Calculated properties

When an InP/InAs<sub>1−x</sub>P<sub>x</sub> (x = 0.9375) heterostructure, pseudomorphic on InP(001) is calculated with HSE06 with spin–orbit coupling, the electron barrier from the first layer into the second is -0.0274 eV, the hole barrier from the first layer into the second is -0.0474 eV, the calculated first layer's gap is 1.38 eV and the calculated second layer's gap is 1.31 eV.